Calculated properties

HSE gives Sc on Al's site next to a vacancy of N in wurtzite AlN (P63mc) (in its lowest form at each charge) (remark: not checked against measurements) a P_min (q = +1, EF at VBM), lowest principal value of the elastic dipole tensor Pij (P > 0 for expansion) of 3.1 eV, a middle of the three eigenvalues of the elastic dipole P, charge state q = +1, Fermi level pinned at the VBM, P > 0 for expansion of 5.8 eV and a largest principal value of the elastic dipole tensor in charge state +1 with the Fermi level at the VBM (positive for lattice expansion) of 8.5 eV.

DD-r²SCAN predicts that Be on Si's site next to P on Si's site in 4H-SiC (P63mc) (in its lowest form at each charge) (remark: not checked against measurements) has a P_min (q = -1, EF at VBM), lowest principal value of the elastic dipole tensor Pij (P > 0 for expansion) of -7.0 eV, a middle of the three eigenvalues of the elastic dipole P, charge state q = -1, Fermi level pinned at the VBM, P > 0 for expansion of -6.3 eV and a largest principal value of the elastic dipole tensor in charge state -1 with the Fermi level at the VBM (positive for lattice expansion) of -2.0 eV.

r²SCAN predicts that the Cuᵢ-Al_{Hf} complex in m-hafnium oxide (in its lowest form at each charge) (remark: not checked against measurements) has an algebraically smallest eigenvalue of Pij, the elastic dipole tensor, in the 0 charge state (positive if the crystal expands) of -6.5 eV, a median of the three elastic dipole tensor eigenvalues for the defect with charge 0 (positive when the crystal tends to expand) of 2.1 eV and a highest principal component of the elastic dipole tensor, P_max (charge state 0, positive for expansion of the host) of 6.5 eV.

DD-r²SCAN gives As on N's site next to Fe on Ga's site in wurtzite GaN (P63mc) (in its lowest form at each charge) (remark: not checked against measurements) an algebraically smallest eigenvalue of Pij, the elastic dipole tensor, in the 0 charge state (positive if the crystal expands) of 20.6 eV, a median of the three elastic dipole tensor eigenvalues for the defect with charge 0 (positive when the crystal tends to expand) of 23.5 eV and a highest principal component of the elastic dipole tensor, P_max (charge state 0, positive for expansion of the host) of 23.5 eV.

HSE predicts that the point defect Taᵢ in sapphire (alumina) (in its lowest form at each charge) (remark: the same atoms are lower as another defect; a doubtful state; the supercell may bias an open shell's anisotropy; not checked against measurements) has a P_min (q = +4, EF at VBM), lowest principal value of the elastic dipole tensor Pij (P > 0 for expansion) of 26.4 eV, a middle of the three eigenvalues of the elastic dipole P, charge state q = +4, Fermi level pinned at the VBM, P > 0 for expansion of 26.4 eV and a largest principal value of the elastic dipole tensor in charge state +4 with the Fermi level at the VBM (positive for lattice expansion) of 67.5 eV.